First-principles data

wakefieldite (YVO$_{4}$) by DFT (r2SCAN) → Y 4d orbital occupancy per atom 1.1, centroid of the occupied Y 4d PDOS (E$_{VBM}$ = 0) -2.56 eV, V 3d orbital occupancy per atom 2.9, centroid of the occupied V 3d PDOS (E$_{VBM}$ = 0) -3.02 eV, O 2p orbital occupancy per atom 4.8, centroid of the occupied O 2p PDOS (E$_{VBM}$ = 0) -1.94 eV
Pb$_{4}$Te$_{3}$I$_{2}$ [C2/m] by r2SCAN+rVV10 → Pb 6s orbital occupancy per atom 2.0, centroid of the occupied Pb 6s PDOS (E$_{VBM}$ = 0) -7.55 eV, Pb 6p orbital occupancy per atom 1.7, Te 5s orbital occupancy per atom 1.8, centroid of the occupied Te 5s PDOS (E$_{VBM}$ = 0) -10.55 eV, Te 5p orbital occupancy per atom 4.4
Sc$_{39}$N$_{34}$ [P-3m1] by DFT (r2SCAN) → Sc 3d orbital occupancy per atom 1.5, occupied Sc 3d band center relative to the Fermi level -3.04 eV, N 2p orbital occupancy per atom 4.3, occupied N 2p band center relative to the Fermi level -3.35 eV
Pt$_{4}$Cu$_{3}$Ga$_{2}$ [C2/m] by DFT (r2SCAN) → Ga 4p orbital occupancy per atom 2.4, occupied Ga 4p band center relative to the Fermi level -4.71 eV
Eu(BH$_{4}$)$_{3}$ [Fm-3c] by DFT (r2SCAN) → Eu 5d orbital occupancy per atom 1.6, centroid of the occupied Eu 5d PDOS (E$_{VBM}$ = 0) -2.66 eV, Eu 4f orbital occupancy per atom 6.2, centroid of the occupied Eu 4f PDOS (E$_{VBM}$ = 0) -1.01 eV, B 2p orbital occupancy per atom 2.6, centroid of the occupied B 2p PDOS (E$_{VBM}$ = 0) -1.49 eV
ordered ZnSn$_{0.5}$Ge$_{0.5}$As$_{2}$ [I-4] by DFT (r2SCAN) → Zn 3d orbital occupancy per atom 10, centroid of the occupied Zn 3d PDOS (E$_{VBM}$ = 0) -7.03 eV, Sn 5s orbital occupancy per atom 1.3, centroid of the occupied Sn 5s PDOS (E$_{VBM}$ = 0) -8.10 eV, Sn 5p orbital occupancy per atom 2.2, Ge 4s orbital occupancy per atom 1.3
Hf2AsTe2 [R-3m] by r2SCAN+rVV10 → Hf 5d orbital occupancy per atom 3.0, As 4s orbital occupancy per atom 1.5, occupied As 4s band center relative to the Fermi level -12.24 eV, As 4p orbital occupancy per atom 3.8, occupied As 4p band center relative to the Fermi level -4.35 eV, Te 5s orbital occupancy per atom 1.8
LaPtAuIn$_{2}$ [P4/nmm] by DFT (r2SCAN) → La 5d orbital occupancy per atom 2.0, occupied La 5d band center relative to the Fermi level -2.22 eV, La 4f orbital occupancy per atom 0.2, occupied La 4f band center relative to the Fermi level -1.58 eV, Pt 5d orbital occupancy per atom 9.0, occupied Pt 5d band center relative to the Fermi level -3.19 eV
RuPt$_{2}$ [Cmcm] by DFT (r2SCAN) → Ru 4d orbital occupancy per atom 7.2, occupied Ru 4d band center relative to the Fermi level -2.98 eV, Pt 5d orbital occupancy per atom 8.9, occupied Pt 5d band center relative to the Fermi level -3.90 eV
La$_{2}$ZrIr$_{4}$Ge$_{3}$ [P-4m2] by DFT (r2SCAN) → La 5d orbital occupancy per atom 2.1, occupied La 5d band center relative to the Fermi level -2.78 eV, La 4f orbital occupancy per atom 0.2, occupied La 4f band center relative to the Fermi level -2.11 eV, Zr 4d orbital occupancy per atom 3.0, occupied Zr 4d band center relative to the Fermi level -2.85 eV
WCo7 [Fm-3m] by DFT (r2SCAN) → W 5d orbital occupancy per atom 5.0, occupied W 5d band center relative to the Fermi level -4.08 eV, Co 3d orbital occupancy per atom 7.8, occupied Co 3d band center relative to the Fermi level -2.64 eV
AcNiReO$_{6}$ [P312] by r2SCAN+U → Re 5d orbital occupancy per atom 3.7, centroid of the occupied Re 5d PDOS (E$_{VBM}$ = 0) -5.61 eV, O 2p orbital occupancy per atom 4.8, centroid of the occupied O 2p PDOS (E$_{VBM}$ = 0) -2.98 eV